DFT results

At the HISS level, the Na_{Mn} defect (next to 3 Al and 9 Mn) in gamma2-Al₈Mn₅ (No. 160) (1 in 10) (remark: doubtful) shows a net μ_spin per cell of 34.27 μ_B.
According to LDA, the neutral Hᵢ defect in Zr₄C₃O (No. 65) (32-atom cell, from the pure elements) (remark: doubtful: it includes the strain energy of another functional's geometry) has an energy of formation of 0.7 eV.
According to PET-OMat-S+D3(BJ) (machine-learned potential), MgCa₃F₈ (No. 71) has a ΔH_mix relative to MgF₂ (P42/mnm) and CaF₂ (P42/mnm) of 22.02 meV per atom.
According to r2SCAN+SOC, the Nb_{Mo} defect (site 1 of 3) in Al₁₂Mo₃Ti (No. 8) (1 in 6) (remark: doubtful: it includes the strain energy of another functional's geometry) has a substitutional energy of -0.2 eV.
According to HSEsol, the Pb_{Ga} defect (next to 3 Cu and 3 Ni) in Ga₂CuNi₃Zr₂ (No. 156) (1 in 8) has an electronic density of states near the Fermi level (within about 0.4 eV) of 0.414 states/eV per atom.
According to HSE06, the (11-20) surface of V2IrC (R3m) (7.1 Å film) has a theoretical energy gap of 0.0 eV.
According to SOGGA, Nb₃TaY₂Ge₄ (No. 21) has an electronic density of states near the Fermi level (within about 0.4 eV) of 0.341 states/eV per atom.
According to PBEsol, the Mo_{Nb} defect in FeNb₄P (No. 124) (1 in 16) has an electronic density of states near the Fermi level (within about 0.4 eV) of 0.969 states/eV per atom.
At the PBEsol level, the Mg_{Al} defect in AlGa₂AsSb₂ (No. 8) (1 in 6) (remark: doubtful) shows a substitutional energy of 0.3 eV.
At the r2SCAN+SOC level, the (100) facet of Cu₃Ag₄ (No. 107) (7.1 Å film) (remark: doubtful) shows an electronic density of states near the Fermi level (within about 0.2 eV) of 0.305 states/eV per atom.
At the PBEsol level, the (112̄0) facet of Ti₂HfC₂N (No. 156) (7.8 Å film) shows an electronic density of states near the Fermi level (within about 0.2 eV) of 0.322 states/eV per atom.
According to HSE06, the (112̄0) facet of SnNb₄C₂P (No. 187) (8.1 Å film) has a theoretical energy gap of 0.0 eV.
At the PET-OMat-S (machine-learned potential) level, Au₄Mo (No. 87) shows a volume per atom of 17 Å3/atom.
According to HSE06, Nb₂Sn₂O₇ (No. 12) has a lattice constant a of 8.013 angstrom, a b lattice parameter of 7.365 angstrom, a cell length c of 5.427 angstrom and a β (conventional cell) of 94.44 deg.
According to MACE-MPA-0 (machine-learned potential), the In_{Sn} defect (site 2 of 2) in Sn₃Ge₂Se₁₀ (No. 164) (1 in 9) (remark: doubtful: it includes the strain energy of another functional's geometry) has a substitutional energy of 0.4 eV.
At the HISS level, LiBa2AgP2 (P-6m2) shows a theoretical widest band gap in the vicinity of the Fermi level of 1.340 eV and a theoretical occupied-unoccupied gap of 1.340 eV.
At the PET-OMAD-S (machine-learned potential) level, the (010) facet of Sn₂Ta (No. 70) (9.8 Å film) shows a specific surface energy of 1.3 J/m2.
According to MS-PBEl, a neutral Sb vacancy (site 6 of 8) in In5Al3Sb8 (Cm) (48-atom cell, from the pure elements) (remark: doubtful: it includes the strain energy of another functional's geometry) has an energy of formation of 1.9 eV.
According to r2SCAN, Cu₂Au₂Ni₃CoN₂ (No. 69) has a calculated density of 11.50 g/cm³, an avg. NN distance rNN of 2.061 angstrom, a lattice constant a of 7.491 angstrom, a b lattice parameter of 7.625 angstrom, a cell length c of 7.928 angstrom and a mean interatomic distance between nickel and its 2 nearest neighbouring atoms of 1.896 angstrom.
According to SevenNet-0 (machine-learned potential), V₃Sc₂O₈ (No. 12) has a bulk modulus K of 155 GPa.
At the r2SCAN+SOC level, the neutral Vac_{Pt} defect (4-fold site) in Al₄Pt₃IrSr₂ (No. 115) (30-atom cell, from the pure elements) (remark: doubtful: it includes the strain energy of another functional's geometry) shows an energy of formation of 2.5 eV.
At the SG4 level, NbZr₂Hf₂S₁₀ (No. 164) shows an electronic density of states near the Fermi level (within about 0.4 eV) of 0.214 states/eV per atom.
At the r2SCAN+SOC level, the Te_{Se} defect in Y₃Se₂ (No. 164) (1 in 14) shows an electronic density of states near the Fermi level (within about 0.4 eV) of 0.673 states/eV per atom.
According to SevenNet-0 (machine-learned potential), RbNaCdSe2 (Cccm) has a volume per atom of 32 Å3/atom.
At the AM05 level, PdCs₂H₄ (No. 139) shows a bulk modulus K of 11 GPa.
According to HSE06, a (110) thin film of CuAuYMg (about 7 Å thick, with Ag for the outermost Au) (remark: doubtful) has an electronic density of states near the Fermi level (within about 0.2 eV) of 0.445 states/eV per atom.
At the r2SCAN-L level, a neutral Cu-on-Pd antisite (site 3 of 3) in Pd5CuGa6 (C2/m) (36-atom cell) (remark: doubtful: the average over energy may be far from the value at the Fermi level itself, and can even change the other way) shows an electronic density of states near the Fermi level (within about 0.4 eV) of 0.287 states/eV per atom.
At the r2SCAN+D3(BJ) level, a 2D sheet of In₃BiTe₆ (No. 11) (2 layers) shows an energy of cleavage of 0.4 J/m2.
According to r2SCAN, the (010) facet of TiLu₂MgO₆ (No. 14) (8.3 Å film) has a specific surface energy of 1.5 J/m2.
At the HSE06 level, the (11-20) surface of CaZnPH (R-3m) (4.0 Å film) shows an EA of 2.1 eV.
At the r2SCAN level, Ru₃FeY₂As₂P₂ (No. 5) shows a calculated density of 7.734 g/cm³, an avg. NN distance rNN of 2.446 angstrom, a lattice constant a of 5.714 angstrom, a b lattice parameter of 9.854 angstrom, a cell length c of 5.710 angstrom and a β (conventional cell) of 90.03 deg.
According to HSE06, Ti substituting for Nb (3-fold site) in NbN (P-62m) (1 in 18) has a substitutional energy of -0.9 eV.